TiZr3Sc3N8 (R-3m) was studied in DFT-r2SCAN, where its average Bader volume of Sc equals 8.9 Å³, its average Bader volume of Zr equals 10.8 Å³, its average Bader volume of Ti equals 7.3 Å³ and its average Bader volume of N equals 14.3 Å³.
ZrRhSi (P-62m) was studied in DFT-r2SCAN, where its average Bader volume of Zr equals 13.4 Å³, its average Bader volume of Rh equals 18.7 Å³ and its average Bader volume of Si equals 15.8 Å³.
Within DFT-r2SCAN, NiIrZn (C2/m) is found to have an average Bader volume of Ni of 10.9 Å³, an average Bader volume of Ir of 16.6 Å³ and an average Bader volume of Zn of 10.5 Å³.
Within r2SCAN+rVV10, MnYBa2Te5 (Cmc21) is found to have an average Bader volume of Ba of 28.1 Å³, an average Bader volume of Y of 16.6 Å³, an average Bader volume of Mn of 15.8 Å³ and an average Bader volume of Te of 45.3 Å³.
Within DFT-r2SCAN, In6Au2Pt (Immm) is found to have an average Bader volume of Pt of 25.8 Å³, an average Bader volume of Au of 26.4 Å³ and an average Bader volume of In of 21.3 Å³.
Within r2SCAN+rVV10, Fr6OTe2 (P-3m1) is found to have an average Bader volume of Fr of 42.6 Å³, an average Bader volume of O of 18.6 Å³ and an average Bader volume of Te of 60.7 Å³.
Within DFT-r2SCAN, La3YRu2 (C2/m) is found to have an average Bader volume of La of 27.1 Å³, an average Bader volume of Y of 19.4 Å³ and an average Bader volume of Ru of 36.0 Å³.
NiMg14CuO16 (Pmmm) was studied in r2SCAN+U, where its average Bader volume of Cu equals 8.7 Å³, its average Bader volume of Mg equals 4.4 Å³, its average Bader volume of Ni equals 8.7 Å³ and its average Bader volume of O equals 13.6 Å³.
Within DFT-r2SCAN, Cu6Pt5Ni (Immm) is found to have an average Bader volume of Ni of 11.1 Å³, an average Bader volume of Pt of 17.0 Å³ and an average Bader volume of Cu of 10.3 Å³.
La3Ag9Ga2 (Immm) was studied in DFT-r2SCAN, where its average Bader volume of La equals 23.3 Å³, its average Bader volume of Ag equals 21.9 Å³ and its average Bader volume of Ga equals 18.8 Å³.
Within DFT-r2SCAN, VAlCa2O6 (P21/c) is found to have an average Bader volume of Ca of 10.9 Å³, an average Bader volume of Al of 3.1 Å³, an average Bader volume of V of 6.0 Å³ and an average Bader volume of O of 11.9 Å³.
Within r2SCAN+U, LiAc2MoO6 (P21/c) is found to have an average Bader volume of Li of 3.0 Å³, an average Bader volume of Ac of 20.3 Å³, an average Bader volume of Mo of 8.9 Å³ and an average Bader volume of O of 13.1 Å³.
Within DFT-r2SCAN, Ta2SnZn2O8 (C2/c) is found to have an average Bader volume of Zn of 9.8 Å³, an average Bader volume of Sn of 18.5 Å³, an average Bader volume of Ta of 9.4 Å³ and an average Bader volume of O of 13.4 Å³.
Within DFT-r2SCAN, AuAg2Sr3Ba3 (P-62m) is found to have an average Bader volume of Ba of 37.0 Å³, an average Bader volume of Sr of 27.5 Å³, an average Bader volume of Ag of 51.2 Å³ and an average Bader volume of Au of 57.1 Å³.
Within DFT-r2SCAN, Li14P2O3N6 (P-3) is found to have an average Bader volume of Li of 3.0 Å³, an average Bader volume of P of 3.8 Å³, an average Bader volume of O of 17.3 Å³ and an average Bader volume of N of 19.5 Å³.
V2PdAgS4 (P-3m1) was studied in DFT-r2SCAN, where its average Bader volume of Ag equals 20.6 Å³, its average Bader volume of Pd equals 20.1 Å³, its average Bader volume of V equals 9.0 Å³ and its average Bader volume of S equals 18.6 Å³.